First-principles data

Cs2InCrI6 in Fm-3m / DFT (r2SCAN) / electron effective mass m* 2.47 m0